Relaxed structures from a DFT study of these cases:
- Si on N's site with added H near the interface of Si3N4 on the polar faces of GaN
- Si on N's site near the interface of Si3N4 on the polar faces of GaN

They can include metastable forms and reference structures, such as a clean host or a free molecule. Learned potentials proposed many of the starting structures, and made any amorphous part.

A periodic cell (Ga75H22N145Si51), relaxed in r2SCAN:
293
Lattice="11.4786 0 0 -0.4415 11.4701 0 -0.2932 -0.2245 23.9293" pbc="T T T"
N 10.165 1.242 0.425
N 0.039 6.632 0.526
N 9.187 4.402 0.665
N 6.134 4.982 0.746
N 10.542 9.647 0.741
N 1.697 0.45 0.8
N 6.998 1.972 0.786
N 3.845 2.719 0.829
N 0.768 3.566 0.82
N 3.07 5.775 0.834
N 2.182 8.866 0.782
N 4.309 11.103 0.777
N 8.303 7.359 0.9
N 5.263 8.084 0.858
N 7.411 10.419 0.978
Ga 8.741 2.504 1.245
Ga 0.41 1.681 1.344
Ga 1.804 7.039 1.319
Ga 10.137 7.849 1.307
Ga 0.855 10.195 1.325
Ga 9.227 10.983 1.273
Ga 6.533 0.286 1.45
Ga 3.376 0.909 1.446
Ga 5.697 3.177 1.399
Ga 2.588 4.09 1.445
Ga 10.952 4.869 1.389
Ga 7.849 5.559 1.428
Ga 4.762 6.268 1.389
Ga 6.995 8.63 1.514
Ga 3.925 9.345 1.471
N 9.215 10.961 3.245
N 0.364 1.743 3.32
N 8.802 2.512 3.262
N 10.971 4.817 3.299
N 7.878 5.539 3.339
N 1.727 7.106 3.3
N 10.116 7.854 3.268
N 0.839 10.142 3.293
N 6.544 0.206 3.398
N 3.483 0.956 3.393
N 5.66 3.265 3.358
N 2.576 4.006 3.386
N 4.834 6.326 3.357
N 6.998 8.633 3.415
N 3.924 9.376 3.388
Ga 3.047 5.809 3.942
Ga -0.019 6.586 3.919
Ga 8.331 7.334 3.933
Ga 10.547 9.688 3.882
Ga 1.692 0.456 3.974
Ga 10.098 1.243 3.979
Ga 7.02 2.005 3.955
Ga 3.908 2.742 4.016
Ga 0.811 3.51 3.982
Ga 9.217 4.276 3.967
Ga 6.111 5.035 4.004
Ga 5.238 8.093 4.04
Ga 2.131 8.887 3.974
Ga 7.47 10.432 3.993
Ga 4.355 11.167 4.045
N 0.001 6.54 5.844
N 8.309 7.331 5.848
N 10.555 9.715 5.809
N 1.705 0.47 5.946
N 10.103 1.237 5.946
N 7.017 1.993 5.926
N 0.821 3.509 5.942
N 9.226 4.288 5.925
N 6.123 5.035 5.946
N 3.055 5.797 5.907
N 2.141 8.912 5.923
N 3.91 2.753 5.967
N 5.232 8.104 5.977
N 7.478 10.413 5.953
N 4.361 11.173 5.989
Ga 10.127 7.878 6.314
Ga 1.759 7.104 6.465
Ga 6.582 0.208 6.595
Ga 3.461 0.976 6.611
Ga 0.391 1.733 6.618
Ga 8.772 2.501 6.575
Ga 5.682 3.25 6.583
Ga 2.583 4.03 6.585
Ga 10.995 4.795 6.57
Ga 7.891 5.568 6.552
Ga 4.801 6.306 6.588
Ga 7.024 8.618 6.57
Ga 3.905 9.388 6.597
Ga 0.804 10.167 6.61
Ga 9.246 10.913 6.608
N 1.935 7.195 8.427
N 8.73 2.495 8.531
N 5.66 3.228 8.538
N 10.973 4.602 8.539
N 7.812 5.511 8.497
N 4.782 6.293 8.545
H 0.91 7.273 8.538
Si 10.195 7.988 8.524
N 6.93 8.64 8.52
N 3.911 9.408 8.54
N 6.574 0.192 8.56
N 3.49 1.004 8.57
N 0.407 1.706 8.603
N 2.571 4.029 8.559
N 0.893 10.251 8.596
N 9.222 10.996 8.579
Ga 9.132 4.26 9.142
Ga 5.197 8.101 9.143
Ga 10.079 1.282 9.206
Ga 6.984 1.97 9.188
Ga 3.91 2.769 9.216
Ga 6.092 4.996 9.164
Ga 3.03 5.79 9.208
Ga 8.172 7.297 9.189
Ga 2.18 8.97 9.243
Ga 7.478 10.389 9.193
Ga 4.352 11.17 9.172
Ga 1.773 0.499 9.294
Ga 0.86 3.45 9.271
Ga -0.351 6.24 9.417
Ga 10.634 9.941 9.473
N 9.194 4.343 11.079
N 6.131 4.981 11.121
N 3.002 5.801 11.149
N 8.29 7.361 11.117
N 5.229 8.054 11.086
N 4.28 11.098 11.116
N 10.06 1.26 11.157
N 6.987 1.962 11.163
N 3.897 2.767 11.177
N -0.054 6.542 11.228
N 2.134 8.837 11.197
N 7.444 10.396 11.174
N 1.744 0.438 11.292
N 0.835 3.499 11.275
N 10.575 9.82 11.479
Ga 6.482 0.151 11.719
Ga 8.759 2.565 11.725
Ga 4.796 6.257 11.715
Ga 10.073 7.924 11.738
Ga 6.976 8.602 11.74
Ga 5.666 3.219 11.789
Ga 10.953 4.773 11.798
Ga 7.852 5.61 11.773
Ga 3.928 9.289 11.771
Ga 3.512 0.977 11.871
Ga 0.355 1.685 11.884
Ga 2.606 4.05 11.94
Ga 1.691 7.048 11.854
Ga 9.111 11.035 11.948
Ga 0.955 10.125 12.087
H 0.191 1.493 13.419
N 6.099 -0.022 13.549
H 3.828 1.144 13.463
N 8.924 2.95 13.583
N 5 6.101 13.611
N 9.985 7.804 13.643
N 6.972 8.287 13.627
N 10.767 5.173 13.682
N 8.055 5.763 13.69
N 2.942 4.269 13.812
N 1.398 7.128 13.77
N 4.056 8.675 13.765
N 5.572 3.133 13.869
N 9.015 -0.007 13.965
N 1.593 9.816 13.993
H 6.543 3.375 14.101
H -0.05 4.516 14.134
H 4.26 9.612 14.148
Si 9.115 4.562 14.15
Si 8.391 7.416 14.17
Si 5.489 7.604 14.216
Si -0.228 6.834 14.287
Si 4.552 4.644 14.363
H 0.44 2.638 14.482
Si 2.388 8.327 14.511
H 9.315 10.964 14.511
Si 5.564 1.311 14.565
Si 6.943 11.165 14.634
Si 8.812 1.708 14.741
N 0.547 3.373 15.186
N 7.228 1.362 15.288
Si 2.171 3.892 15.282
Si 0.897 10.589 15.276
N 1.514 0.797 15.514
N 10.671 10.628 15.691
N 9.173 4.292 15.812
N 4.641 0.435 15.908
N 10.084 1.817 15.93
N 3.367 2.724 15.852
N 5.689 7.633 15.926
N 8.467 7.857 15.874
N 6.578 10.162 15.939
N -0.39 6.787 16.035
N 4.707 4.822 16.093
Si 10.604 3.436 16.209
N 2.803 8.03 16.195
Si -0.108 0.791 16.292
Si 3.015 1.163 16.288
H 9.031 5.086 16.425
N 1.95 5.245 16.405
Si 7.033 8.578 16.454
Si 9.802 7.581 16.914
Si 4.375 7.917 16.923
N 1.29 10.023 16.916
Si 5.265 10.854 16.929
Si 4.537 3.329 16.984
H 6.415 2.042 17.057
Si 3.447 5.384 17.209
Si 0.5 5.745 17.165
Si -0.363 10.188 17.315
N 4.248 9.566 17.548
N 11.079 4.201 17.632
Si 2.512 9.159 17.622
N 5.693 2.344 17.718
H 6.814 6.037 17.843
N 2.588 1.34 17.933
N -0.145 0.307 18.014
N 10.304 8.908 17.957
N 9.398 6.427 18.1
N 4.065 6.684 18.114
N 6.857 0.11 18.177
N 3.495 3.99 18.2
N 7.086 8.757 18.163
H 2.044 0.6 18.349
N 0.609 6.739 18.599
H 8.739 2.134 18.666
Si 7.926 5.982 18.803
Si 2.668 2.721 18.936
Si 7.373 10.351 18.887
N 9.643 2.197 19.128
Si 10.063 3.878 19.067
Si 5.916 1.263 19.151
N 8.357 4.416 19.339
Si 10.361 0.677 19.427
Si 10.57 6.505 19.382
N 2.109 8.84 19.35
N 8.979 10.664 19.513
Si 6.503 8.116 19.729
Si 10.111 9.29 19.659
Si 4.28 6.265 19.834
N 4.977 -0.076 19.951
N 1.294 3.018 19.96
Si 1.609 7.258 19.951
N 3.811 2.291 20.119
N 10.93 4.971 20.086
N 5.432 4.891 20.163
N 2.569 5.848 20.278
N 7.499 6.851 20.255
N 9.903 7.763 20.327
N 4.896 7.913 20.282
N 6.64 9.746 20.322
N 6.4 2.462 20.366
Si 7.116 4.024 20.435
N 2.144 0.309 20.509
Si 1.129 4.645 20.612
N -0.027 9.881 20.614
Si 1.72 10.056 20.595
Si 4.896 3.358 20.75
Si 3.777 0.732 20.794
Si 4.783 9.73 20.808
N 10.993 0.927 21.136
Si 1.133 1.59 21.052
H -0.384 10.699 21.124
Si 8.696 7.365 21.474
H 0.173 8.229 21.526
N 0.711 7.363 21.564
N 3.141 9.871 21.685
Si 7.266 10.092 21.917
N 8.366 0.285 22.14
N 7.366 4.293 22.167
N 0.781 4.826 22.319
N 8.21 8.743 22.318
N 4.517 3.635 22.404
N 9.549 6.02 22.358
N 5.534 10.146 22.406
H 7.566 0.822 22.499
N 4.084 0.939 22.467
Si 9.806 1.26 22.494
N 1.683 2.3 22.527
N 10.127 3.033 22.502
H 5.502 6.117 22.547
Si -0.16 6.232 22.642
Si 8.973 4.389 22.823
Si 5.788 4.72 22.929
Si 3.432 2.404 23.039
Si 0.386 3.348 23.031
Si 4.057 10.831 22.96
H 10.166 9.403 23.649
H 1.966 8.639 23.691
H 7.951 7.287 23.819
H 4.997 7.912 23.767
H 6.899 10.119 23.926

A periodic cell (Ga75H22N145Si51), relaxed in r2SCAN:
293
Lattice="11.4786 0 0 -0.4415 11.4701 0 -0.2932 -0.2245 23.9293" pbc="T T T"
H 7.172 10.343 0
N 10.157 1.24 0.427
N 0.03 6.63 0.534
N 9.18 4.403 0.67
N 1.684 0.442 0.814
N 6.987 1.97 0.789
N 3.836 2.717 0.834
N 0.761 3.564 0.825
N 6.123 4.982 0.752
N 3.055 5.774 0.841
N 2.164 8.86 0.8
N 10.53 9.642 0.757
N 4.298 11.096 0.78
N 8.291 7.359 0.908
N 5.245 8.082 0.871
N 7.398 10.417 0.981
Ga 8.731 2.502 1.244
Ga 0.399 1.679 1.348
Ga 1.788 7.034 1.339
Ga 10.126 7.844 1.319
Ga 0.842 10.189 1.348
Ga 9.213 10.983 1.274
Ga 3.366 0.906 1.448
Ga 5.687 3.175 1.401
Ga 10.946 4.868 1.396
Ga 7.838 5.556 1.431
Ga 4.745 6.264 1.4
Ga 6.519 0.284 1.453
Ga 2.58 4.089 1.455
Ga 6.978 8.629 1.517
Ga 3.904 9.344 1.485
N 9.196 10.962 3.248
N 0.352 1.74 3.324
N 8.788 2.511 3.261
N 10.961 4.817 3.309
N 7.862 5.536 3.346
N 1.701 7.096 3.321
N 10.094 7.85 3.287
N 0.82 10.132 3.319
N 6.522 0.204 3.401
N 3.467 0.951 3.397
N 5.646 3.259 3.359
N 2.566 4.006 3.396
N 4.808 6.321 3.369
N 6.974 8.632 3.421
N 3.891 9.37 3.404
Ga -0.039 6.581 3.948
Ga 8.303 7.332 3.929
Ga 10.522 9.69 3.891
Ga 1.677 0.452 3.979
Ga 10.085 1.245 3.981
Ga 7.007 2.001 3.958
Ga 3.894 2.737 4.021
Ga 0.802 3.505 3.989
Ga 9.207 4.272 3.969
Ga 6.09 5.029 4.004
Ga 3.02 5.809 3.976
Ga 5.21 8.089 4.042
Ga 2.102 8.865 4.016
Ga 7.45 10.435 3.99
Ga 4.334 11.16 4.054
N 10.51 9.706 5.827
N 10.091 1.24 5.947
N 7.008 1.989 5.929
N 0.815 3.506 5.944
N 9.216 4.285 5.923
N 6.101 5.028 5.943
N 3.015 5.804 5.941
N -0.06 6.549 5.882
N 8.263 7.332 5.863
N 7.454 10.42 5.949
N 1.687 0.461 5.952
N 3.9 2.742 5.97
N 5.198 8.101 5.976
N 2.095 8.876 5.972
N 4.338 11.157 5.998
Ga 10.052 7.872 6.272
Ga 7.869 5.544 6.539
Ga 6.557 0.21 6.6
Ga 3.446 0.968 6.619
Ga 0.382 1.733 6.625
Ga 8.762 2.505 6.586
Ga 5.669 3.241 6.585
Ga 2.579 4.022 6.601
Ga 10.987 4.782 6.59
Ga 4.779 6.3 6.592
Ga 1.697 7.076 6.6
Ga 6.972 8.639 6.557
Ga 3.865 9.373 6.614
Ga 0.781 10.168 6.627
Ga 9.217 10.928 6.612
H -0.345 8.338 7.615
N 8.753 2.543 8.538
N 5.67 3.218 8.537
N 11.045 4.677 8.544
N 7.831 5.507 8.478
N 4.825 6.283 8.542
N 1.815 7.052 8.547
N 6.886 8.672 8.503
N 6.556 0.198 8.563
N 3.484 0.985 8.574
N 0.414 1.706 8.604
N 2.604 4.007 8.566
N 3.847 9.371 8.554
N 0.862 10.23 8.616
N 9.204 11.02 8.576
Si 10.164 7.946 8.67
Ga 9.228 4.33 9.138
Ga 8.061 7.294 9.111
Ga 5.162 8.1 9.147
Ga 10.083 1.307 9.207
Ga 7.006 1.98 9.189
Ga 3.923 2.747 9.224
Ga 6.114 4.976 9.164
Ga 3.08 5.776 9.213
Ga 2.098 8.859 9.246
Ga 7.466 10.411 9.195
Ga 4.33 11.141 9.176
Ga 1.771 0.481 9.305
Ga 0.878 3.457 9.262
Ga 0.138 6.391 9.259
Ga 10.602 9.979 9.495
N 8.346 7.379 11.028
N 9.226 4.354 11.065
N 6.169 4.984 11.115
N 5.256 8.053 11.084
N 4.297 11.094 11.118
N 10.078 1.266 11.154
N 7.011 1.965 11.161
N 3.926 2.762 11.183
N 3.047 5.793 11.161
N 0.021 6.573 11.172
N 2.149 8.834 11.211
N 7.462 10.404 11.169
N 1.761 0.443 11.3
N 0.859 3.507 11.264
N 10.589 9.836 11.491
Ga 6.497 0.156 11.717
Ga 8.785 2.581 11.711
Ga 10.989 4.829 11.723
Ga 7.898 5.625 11.734
Ga 4.832 6.252 11.719
Ga 10.141 7.913 11.706
Ga 7.012 8.604 11.714
Ga 5.694 3.223 11.792
Ga 3.942 9.285 11.765
Ga 3.532 0.976 11.873
Ga 0.372 1.703 11.882
Ga 2.629 4.048 11.939
Ga 1.734 7.04 11.877
Ga 9.126 11.047 11.959
Ga 0.975 10.127 12.091
H 0.204 1.506 13.416
N 6.117 -0.018 13.547
H 3.863 1.15 13.468
N 8.944 2.957 13.568
N 10.802 5.184 13.638
N 8.092 5.778 13.65
N 5.032 6.101 13.614
N 10.016 7.806 13.617
N 7 8.283 13.6
N 2.963 4.273 13.813
N 1.43 7.127 13.786
N 4.08 8.677 13.763
N 5.592 3.141 13.869
N 9.031 0.003 13.963
N 1.614 9.821 13.999
H 6.562 3.381 14.105
H -0.014 4.521 14.073
Si 9.152 4.574 14.113
H 4.287 9.616 14.14
Si 8.423 7.424 14.15
Si 5.515 7.608 14.207
Si -0.202 6.834 14.276
Si 4.571 4.647 14.365
H 0.457 2.648 14.473
Si 2.412 8.334 14.516
H 9.331 10.976 14.511
Si 5.572 1.316 14.558
Si 6.96 11.179 14.634
Si 8.826 1.723 14.733
N 0.564 3.383 15.177
N 7.242 1.374 15.283
Si 2.187 3.898 15.281
Si 0.913 10.595 15.278
N 1.528 0.803 15.515
N 10.685 10.635 15.69
N 9.2 4.315 15.779
N 4.656 0.439 15.908
N 10.097 1.829 15.924
N 3.382 2.728 15.854
N 5.71 7.643 15.919
N 8.488 7.867 15.857
N 6.598 10.169 15.936
N -0.376 6.789 16.026
N 4.722 4.826 16.095
Si 10.619 3.45 16.193
N 2.822 8.036 16.199
Si -0.097 0.799 16.289
Si 3.029 1.168 16.289
H 9.05 5.107 16.392
N 1.964 5.249 16.408
Si 7.055 8.585 16.448
Si 9.818 7.584 16.905
Si 4.396 7.922 16.921
N 1.304 10.028 16.919
Si 5.28 10.858 16.927
Si 4.551 3.333 16.986
H 6.425 2.044 17.058
Si 3.461 5.388 17.21
Si 0.512 5.749 17.162
Si -0.351 10.194 17.314
N 11.084 4.206 17.626
Si 2.528 9.163 17.621
N 4.266 9.571 17.551
N 5.705 2.347 17.721
H 6.82 6.039 17.838
N 2.599 1.345 17.934
N -0.136 0.314 18.012
N 10.315 8.912 17.952
N 9.405 6.432 18.093
N 4.084 6.687 18.113
N 6.868 0.114 18.178
N 3.508 3.994 18.202
N 7.101 8.76 18.16
H 2.053 0.605 18.347
N 0.615 6.743 18.598
H 8.749 2.135 18.653
Si 7.935 5.986 18.797
Si 2.677 2.726 18.937
Si 7.383 10.354 18.886
N 9.648 2.2 19.125
Si 10.068 3.882 19.06
Si 5.926 1.266 19.153
N 8.361 4.42 19.338
N 2.12 8.842 19.35
Si 10.368 0.681 19.424
Si 10.575 6.508 19.378
N 8.988 10.666 19.511
Si 6.51 8.119 19.725
Si 10.119 9.291 19.654
Si 4.288 6.269 19.834
N 4.985 -0.071 19.954
N 1.301 3.022 19.961
Si 1.615 7.261 19.951
N 3.815 2.295 20.124
N 10.934 4.974 20.082
N 5.437 4.894 20.169
N 2.575 5.853 20.278
N 7.505 6.854 20.251
N 9.908 7.765 20.324
N 4.904 7.917 20.283
N 6.646 9.748 20.321
N 6.406 2.467 20.37
Si 7.119 4.032 20.435
N 2.149 0.312 20.51
Si 1.132 4.647 20.613
N -0.02 9.883 20.61
Si 1.726 10.058 20.593
Si 3.783 0.735 20.796
Si 4.901 3.36 20.755
Si 4.788 9.732 20.808
N 10.996 0.931 21.135
Si 1.137 1.592 21.051
H -0.378 10.7 21.121
Si 8.7 7.367 21.472
H 0.174 8.23 21.527
N 0.713 7.364 21.567
N 3.145 9.872 21.684
Si 7.269 10.091 21.918
N 8.368 0.285 22.138
N 7.364 4.299 22.17
N 0.78 4.827 22.321
N 8.213 8.742 22.321
N 4.517 3.635 22.409
N 9.549 6.021 22.359
N 5.537 10.147 22.408
H 7.566 0.824 22.487
N 4.084 0.938 22.472
Si 9.806 1.261 22.492
N 1.68 2.299 22.531
N 10.124 3.035 22.506
H 5.497 6.121 22.555
Si -0.16 6.233 22.645
Si 8.971 4.392 22.826
Si 5.785 4.723 22.933
Si 3.429 2.404 23.042
Si 0.384 3.348 23.034
Si 4.056 10.828 22.961
H 1.943 8.632 23.708
H 10.161 9.396 23.665
H 7.945 7.289 23.826
H 4.974 7.91 23.78

A periodic cell (Ga75H22N145Si51, charge +1, net moment 1 μB), relaxed in r2SCAN:
293
Lattice="11.4786 0 0 -0.4415 11.4701 0 -0.2932 -0.2245 23.9293" pbc="T T T"
H 7.208 10.353 0.006
N 10.159 1.234 0.432
N 0.029 6.626 0.537
N 9.178 4.394 0.662
N 6.12 4.98 0.744
N 1.688 0.434 0.826
N 6.988 1.964 0.789
N 3.836 2.714 0.83
N 0.764 3.558 0.821
N 3.059 5.772 0.842
N 2.168 8.861 0.803
N 10.535 9.638 0.771
N 4.302 11.093 0.782
N 8.297 7.355 0.916
N 5.25 8.081 0.869
N 7.41 10.418 0.993
Ga 8.733 2.496 1.231
Ga 0.402 1.676 1.339
Ga 1.793 7.033 1.323
Ga 10.131 7.84 1.319
Ga 9.224 10.981 1.289
Ga 6.521 0.28 1.447
Ga 3.373 0.904 1.44
Ga 5.686 3.171 1.388
Ga 2.581 4.085 1.445
Ga 10.943 4.857 1.379
Ga 7.836 5.547 1.414
Ga 4.75 6.263 1.39
Ga 0.845 10.184 1.355
Ga 6.982 8.629 1.51
Ga 3.91 9.342 1.483
N 0.357 1.734 3.321
N 8.789 2.503 3.257
N 10.958 4.801 3.295
N 7.858 5.521 3.33
N 1.711 7.097 3.313
N 10.099 7.842 3.309
N 0.819 10.126 3.336
N 9.213 10.948 3.275
N 6.531 0.196 3.403
N 3.477 0.949 3.392
N 5.648 3.253 3.351
N 2.57 4.006 3.392
N 4.813 6.321 3.367
N 6.981 8.63 3.42
N 3.9 9.366 3.407
Ga 7.008 1.996 3.948
Ga -0.024 6.56 3.903
Ga 8.295 7.314 3.899
Ga 10.53 9.666 3.907
Ga 1.689 0.455 3.967
Ga 10.09 1.25 3.973
Ga 3.898 2.735 4.01
Ga 0.809 3.497 3.971
Ga 9.203 4.264 3.952
Ga 6.086 5.02 3.988
Ga 3.026 5.807 3.964
Ga 5.221 8.087 4.041
Ga 2.113 8.864 4.007
Ga 7.457 10.43 3.989
Ga 4.341 11.158 4.048
N 0.005 6.44 5.833
N 8.205 7.261 5.824
N 1.732 0.5 5.944
N 10.093 1.301 5.942
N 7.005 1.983 5.928
N 0.84 3.477 5.932
N 9.207 4.295 5.92
N 6.066 5.006 5.935
N 3.017 5.812 5.938
N 10.595 9.936 5.86
N 3.905 2.751 5.962
N 5.223 8.099 5.983
N 2.111 8.876 5.971
N 7.473 10.412 5.957
N 4.346 11.155 5.997
Ga 9.974 7.375 6.386
Ga 7.802 5.488 6.548
H 10.39 9.177 6.526
Ga 6.559 0.203 6.6
Ga 3.475 0.988 6.619
Ga 0.399 1.725 6.625
Ga 8.745 2.522 6.585
Ga 5.66 3.226 6.586
Ga 2.588 4.026 6.593
Ga 11.004 4.688 6.58
Ga 4.774 6.302 6.589
Ga 1.704 7.082 6.584
Ga 7.002 8.626 6.568
Ga 3.892 9.368 6.609
Ga 0.896 10.235 6.644
Ga 9.179 11.043 6.628
N 8.74 2.538 8.538
N 5.66 3.217 8.538
N 11.012 4.689 8.537
N 7.806 5.498 8.488
N 4.795 6.29 8.543
N 1.738 7.08 8.535
Si 10.139 8.034 8.498
N 6.968 8.638 8.519
N 6.557 0.187 8.564
N 3.489 0.993 8.574
N 0.407 1.718 8.605
N 2.587 4.02 8.561
N 3.875 9.362 8.551
N 0.899 10.247 8.612
N 9.197 11.039 8.585
Ga 9.194 4.315 9.149
Ga 10.079 1.324 9.224
Ga 6.992 1.975 9.196
Ga 3.912 2.757 9.232
Ga 6.083 4.973 9.18
Ga 3.043 5.789 9.212
Ga 0.078 6.392 9.243
Ga 8.113 7.237 9.219
Ga 5.196 8.092 9.152
Ga 2.119 8.873 9.249
Ga 7.466 10.41 9.211
Ga 4.329 11.143 9.183
Ga 1.778 0.505 9.317
Ga 0.868 3.469 9.271
Ga 10.629 10.005 9.449
N 9.197 4.358 11.07
N 6.137 4.983 11.125
N -0.033 6.603 11.127
N 8.309 7.367 11.101
N 5.244 8.056 11.085
N 4.282 11.098 11.12
N 10.066 1.273 11.161
N 6.995 1.967 11.163
N 3.902 2.766 11.184
N 3.013 5.807 11.154
N 2.139 8.84 11.202
N 7.447 10.405 11.176
N 1.739 0.449 11.296
N 0.836 3.525 11.263
N 10.574 9.822 11.434
Ga 6.481 0.162 11.727
Ga 8.766 2.581 11.724
Ga 10.957 4.842 11.72
Ga 4.802 6.259 11.726
Ga 10.1 7.923 11.723
Ga 6.984 8.614 11.743
Ga 5.669 3.216 11.803
Ga 7.858 5.608 11.778
Ga 3.931 9.291 11.772
Ga 3.51 0.977 11.889
Ga 0.358 1.714 11.889
Ga 2.611 4.057 11.946
Ga 1.699 7.056 11.862
Ga 9.115 11.047 11.952
Ga 0.96 10.129 12.083
H 0.201 1.507 13.42
H 3.791 1.132 13.466
N 6.11 -0.006 13.555
N 8.936 2.959 13.574
N 10.789 5.194 13.63
N 5.017 6.104 13.614
N 10 7.814 13.623
N 6.984 8.289 13.618
N 8.074 5.775 13.679
N 2.956 4.278 13.811
N 1.409 7.13 13.768
N 4.066 8.681 13.759
N 5.584 3.135 13.875
N 9.03 -0.002 13.957
N 1.592 9.819 13.986
H 6.556 3.381 14.104
H -0.023 4.53 14.062
Si 9.144 4.574 14.128
H 4.27 9.617 14.145
Si 8.407 7.427 14.165
Si 5.499 7.609 14.218
Si -0.217 6.84 14.281
Si 4.562 4.649 14.371
H 0.453 2.65 14.472
Si 2.396 8.334 14.51
H 9.33 10.972 14.511
Si 5.592 1.323 14.587
Si 6.959 11.173 14.636
Si 8.83 1.721 14.738
N 0.555 3.393 15.167
N 7.251 1.37 15.294
Si 2.18 3.901 15.281
Si 0.902 10.596 15.274
N 1.522 0.803 15.511
N 10.675 10.636 15.687
N 9.2 4.313 15.788
N 4.655 0.446 15.91
N 10.1 1.83 15.922
N 3.375 2.731 15.851
N 5.699 7.641 15.924
N 8.479 7.867 15.865
N 6.589 10.167 15.937
N -0.384 6.789 16.026
N 4.716 4.827 16.097
Si 10.621 3.45 16.197
N 2.811 8.036 16.19
Si -0.1 0.797 16.293
Si 3.023 1.17 16.286
H 9.048 5.101 16.406
N 1.958 5.253 16.404
Si 7.044 8.584 16.454
Si 9.81 7.584 16.911
Si 4.383 7.921 16.922
N 1.295 10.024 16.91
Si 5.273 10.857 16.932
Si 4.543 3.334 16.99
H 6.429 2.054 17.071
Si 3.452 5.388 17.212
Si 0.507 5.749 17.164
Si -0.359 10.191 17.312
N 4.254 9.571 17.546
N 11.087 4.205 17.629
Si 2.517 9.164 17.62
N 5.698 2.349 17.725
H 6.815 6.038 17.84
N 2.592 1.344 17.93
N -0.14 0.31 18.012
N 10.309 8.91 17.953
N 9.401 6.428 18.095
N 4.07 6.689 18.113
N 6.86 0.111 18.18
N 3.498 3.993 18.202
N 7.092 8.758 18.163
H 2.052 0.601 18.346
N 0.61 6.743 18.597
H 8.74 2.135 18.666
Si 7.929 5.983 18.799
Si 2.671 2.722 18.937
Si 7.377 10.352 18.89
N 9.646 2.198 19.125
Si 10.066 3.879 19.062
Si 5.917 1.263 19.157
N 8.359 4.417 19.337
N 2.113 8.841 19.348
Si 10.363 0.677 19.423
Si 10.57 6.505 19.38
N 8.983 10.664 19.512
Si 6.505 8.115 19.727
Si 10.114 9.289 19.657
Si 4.281 6.267 19.835
N 4.981 -0.079 19.956
N 1.298 3.018 19.964
Si 1.611 7.26 19.95
N 3.814 2.287 20.119
N 10.931 4.972 20.085
N 5.432 4.891 20.168
N 2.569 5.85 20.278
N 7.5 6.85 20.253
N 9.902 7.763 20.326
N 4.898 7.914 20.283
N 6.643 9.744 20.325
N 6.402 2.462 20.371
Si 7.115 4.027 20.431
N 2.146 0.308 20.508
Si 1.131 4.646 20.612
N -0.025 9.879 20.613
Si 1.72 10.054 20.594
Si 3.778 0.729 20.795
Si 4.896 3.356 20.75
Si 4.784 9.726 20.81
Si 1.133 1.587 21.049
N 10.992 0.925 21.135
H -0.383 10.695 21.125
Si 8.695 7.363 21.473
H 0.17 8.228 21.528
N 0.708 7.362 21.568
N 3.14 9.867 21.687
Si 7.265 10.084 21.92
N 8.365 0.278 22.142
N 7.361 4.296 22.167
N 0.778 4.823 22.322
N 8.208 8.735 22.33
N 4.511 3.633 22.405
N 9.546 6.018 22.361
N 5.534 10.139 22.412
H 7.561 0.822 22.477
N 4.081 0.933 22.472
Si 9.804 1.254 22.486
N 1.677 2.292 22.531
N 10.123 3.027 22.506
H 5.493 6.123 22.551
Si -0.163 6.229 22.639
Si 8.968 4.386 22.817
Si 5.78 4.722 22.922
Si 3.427 2.401 23.036
Si 0.383 3.343 23.028
Si 4.054 10.823 22.959
H 1.945 8.644 23.71
H 10.166 9.395 23.679
H 7.958 7.294 23.833
H 4.979 7.913 23.778
